First-principles data

Formula; Symmetry; Functional; Result
MoCaCsF5; Pmmm; r²SCAN+U; "density 3.51 g/cm^3; E_hull (compound itself excluded from the hull) 192 meV atom⁻¹"
Be4CoC; Cmcm; DFT (r2SCAN); enthalpy of formation -0.21 eV per atom
CaSiF6; R-3; an optimally tuned hybrid; computed energy band gap 13.81 eV
Cu3La4Sb5As3; Pmm2; the learned potential PET-MAD, at its own relaxed structure and not DFT's; "MLIP-relaxed volume 24.61 Å³/atom; formation energy ΔEf with structures relaxed and evaluated by a machine-learned interatomic potential -0.931 eV per atom; machine-learned force field energy above the hull of competing phases at MLFF-optimised geometries 18 meV atom⁻¹"